Simulation summary

an estimate of Ce³⁺'s light (r2SCAN+U ΔSCF and a learned potential's force constants, scaled to measurement) gives BeMgLaPN<sub>4</sub> in P3<sub>1</sub> an estimated Ce³⁺ 5d–4f photoluminescence (PL) energy of 1.94 eV.

GGA-PBEsol gives Pt<sub>9</sub>Ba<sub>2</sub>Si<sub>5</sub>Sb in C2 a bulk modulus of 109 GPa.